Computed values

With HSE06, we obtain for the complex formed by a substitutional F impurity at the O site and an interstitial F atom (F$_{O}$–F$_{i}$) in monoclinic zirconium oxide (No. 14) (charge +1, spin 1/2, on the O site with 3 Zr at a mean 2.09 Å, about C1 symmetry, nucleus: Zr with 7 O at 2.06 to 2.32 Å and 1 F at 2.18 Å, 2.24 Å from the atom with the most spin) (remark: the isotropic part is numerically unsure by about 3 MHz; the isotropic part lacks core polarization) a principal ⁹¹Zr hyperfine value (smallest in size) of 0.50 MHz, a principal ⁹¹Zr hyperfine value (middle in size) of 4.00 MHz and a principal ⁹¹Zr hyperfine value (largest in size) of 4.60 MHz.

Calculations on the complex formed by a substitutional F impurity at the O site and a substitutional Ti impurity at the Hf site (F$_{O}$–Ti$_{Hf}$) in ordered Hf$_{0.5}$Zr$_{0.5}$O$_2$ (No. 7) (polar orthorhombic phase, Hf and Zr in alternate (001) planes, charge +2, spin 1/2, on the O site with 1 Hf and 2 Zr at a mean 2.11 Å, about C1 symmetry, nucleus: Zr with 7 O at 2.02 to 2.36 Å, 2.36 Å from the atom with the most spin) with HSE06 (remark: hardly checked against measurements for such a metal; the isotropic part is numerically unsure by about 3 MHz; the isotropic part lacks core polarization) yield a principal ⁹¹Zr hyperfine value (smallest in size) of 2.00 MHz, a principal ⁹¹Zr hyperfine value (middle in size) of 3.79 MHz and a principal ⁹¹Zr hyperfine value (largest in size) of 3.94 MHz.

With HSE06, we obtain for Hf on Si's site next to Zr on Si's site in alpha-quartz SiO2 (P3221) (charge +1, spin 1/2, about C1 symmetry, nucleus: Zr with 6 O at 1.90 to 2.82 Å, part of the defect, 2.19 Å from the atom with the most spin) (remark: the isotropic part is numerically unsure by about 3 MHz; the isotropic part lacks core polarization) a principal ⁹¹Zr hyperfine value (smallest in size) of 17.7 MHz, a principal ⁹¹Zr hyperfine value (middle in size) of 18.3 MHz and a principal ⁹¹Zr hyperfine value (largest in size) of 18.7 MHz.

Calculations on an oxygen divacancy (V$_{O}$–V$_{O}$) in zircon (ZrSiO$_4$) (charge -3, spin 1/2, about C1 symmetry, nucleus: Zr with 6 O at 2.20 to 2.68 Å and 1 Zr at 3.09 Å, with the most spin) with HSE06 (remark: hardly checked against measurements for such a metal; much of the isotropic part may be the PAW potential's error; the isotropic part is numerically unsure by about 3 MHz; the orbital term is left out, and may be large; the isotropic part lacks core polarization) yield a principal ⁹¹Zr hyperfine value (smallest in size) of 59.6 MHz, a principal ⁹¹Zr hyperfine value (middle in size) of 63.2 MHz and a principal ⁹¹Zr hyperfine value (largest in size) of 106 MHz.

With HSE06, we obtain for the complex formed by a substitutional Ca impurity at the Al site and a substitutional Zr impurity at the Al site (Ca$_{Al}$–Zr$_{Al}$) in sapphire (aluminium oxide) (charge +2, spin 1, about C1 symmetry, nucleus: Zr with 6 O at 2.00 to 2.10 Å, part of the defect, 5.35 Å from the atom with the most spin) (remark: the isotropic part is numerically unsure by about 3 MHz; the isotropic part lacks core polarization) a principal ⁹¹Zr hyperfine value (smallest in size) of 0.07 MHz, a principal ⁹¹Zr hyperfine value (middle in size) of 0.19 MHz and a principal ⁹¹Zr hyperfine value (largest in size) of 0.23 MHz.

Calculations on the complex formed by a substitutional Zn impurity at the Al site and a substitutional Zr impurity at the Al site (Zn$_{Al}$–Zr$_{Al}$) in AlN (aluminium nitride) (charge -1, spin 1/2, about Cs symmetry, nucleus: Zr with 5 N at 1.99 to 2.70 Å, part of the defect and with the most spin) with HSE06 (remark: hardly checked against measurements for such a metal; much of the isotropic part may be the PAW potential's error; the isotropic part is numerically unsure by about 3 MHz; the orbital term is left out, and may be large; the isotropic part lacks core polarization) yield a principal ⁹¹Zr hyperfine value (smallest in size) of 79.4 MHz, a principal ⁹¹Zr hyperfine value (middle in size) of 80.4 MHz and a principal ⁹¹Zr hyperfine value (largest in size) of 138 MHz.